Simulation summary

formula  symmetry  functional  E_form [eV/atom]
Ni2Sc7Te2  Imm2, #44  PET-OMat-S (machine-learned potential)  -0.64